Simulation summary

r2SCAN+rVV10 run on NH2/NH-terminated amorphous Si3N4 (4.3 NH2/nm², 4.3 NH/nm²), reaction N-H* + GeCl4 → N-GeCl3* + HCl, simulation cell cross-section 1.16 nm² (remark: not checked against measurements; its edge-sharing tetrahedra may be unusually reactive; one patch of a glass that a learned potential made; the adsorbed by-product has given its proton to another atom; the slab has a lower form) finished: reaction energy before product desorption, relative to the separated reactants = -0.47 eV, energy cost of desorbing the volatile by-product = 0.41 eV
r2SCAN+rVV10 run on Sn(NMe2)4 adsorbed on Si(111), with one H on each top Si atom, coverage 0.87 × 10¹⁴ cm⁻², molecular state finished: surface deformation energy = 0.01 eV, adsorbate distortion energy = 0.00 eV, interaction energy of the strained adsorbate and surface in the distortion/interaction analysis = -0.48 eV, nonlocal vdW term of the adsorption energy = -0.43 eV